{"compound": "OH-terminated amorphous SiO2 (4.1 OH nm⁻²)", "system": "N atom (in C4H12N, which has no bond to the surface; bonded to 3 H and C; donating 2 H bonds to O) of reacted tBuNH2 (turned into C4H12N (with H from the slab, with no bond to the surface)), coverage 0.69 per nm²", "method": "r²SCAN ΔSCF on r²SCAN+rVV10 geometries", "remark": "not checked against measurements; one small patch, and a learned potential made the glass; the surface is metastable, as it has a lower form; other products may be lower", "core-level N 1s binding-energy shift (relative to N bonded to 2 H and C in gaseous tBuNH2) [eV]": 2.73, "initial-state part of the N 1s shift (relative to N bonded to 2 H and C in gaseous tBuNH2) [eV]": 3.56, "final-state (screening) part of the N 1s shift (relative to N bonded to 2 H and C in gaseous tBuNH2) [eV]": -0.83}